Simulation summary

harmonic transition-state theory on optB88-vdW//rev-vdW-DF2 predicts that the dissociation step Al(C5H7O2)* → Al* + C5H7O2* (C5H7O2 = acetylacetonate) on Pt(111) (acac: acetylacetonate) (remark: the same calculation in rev-vdW-DF2 missed its lab check on barriers) has a 200 °C forward rate constant, log10(k/s⁻¹) of -13.5, a 300 °C forward rate constant, log10(k/s⁻¹) of -8.9, a 400 °C forward rate constant, log10(k/s⁻¹) of -5.7 and a log10 of the reverse rate constant in s⁻¹ at 300 °C, per site at unit coverages of 12.2.
r²SCAN on r²SCAN+rVV10 geometries gives an O atom (bonded to H and C, and to Hf of the surface; accepting an H bond from N, donating an H bond to O) of intact adsorbed iPrOH on aminated m-HfO2(001) surface with bridging NH2 and bridging OH coverages of 3.8 and 3.8 nm⁻², respectively (adsorbed at an areal density of 0.95/nm²) (remark: the surface is metastable, as it has a lower form) a net Bader charge of the oxygen atom in the ground state of -1.26 e, an atoms-in-molecules (AIM) charge on O with the core vacancy present and its charge counted of -0.80 e and a change in adsorbate Bader electron population from the ground state to the core-hole state (overestimates electron transfer) of 0.17.